First-principles data

Ca2Os2O7 (space group C2); DFT (r2SCAN); asymptotic Curie temperature: -877 K
Cs3FeSe3 (space group Cmce); DFT (r2SCAN); asymptotic Curie temperature: -594 K
Ni2TiO4 (space group Fd-3m); r²SCAN+U; asymptotic Curie temperature: 14 K
Ti4InAl (space group C2/m); DFT (r2SCAN) (remark: With all its spins parallel, the crystal lies 15 meV per spin above this order in r2SCAN, which is far less than in the model. So its spins don't follow the model, and none of these values can be relied on); asymptotic Curie temperature: -445 K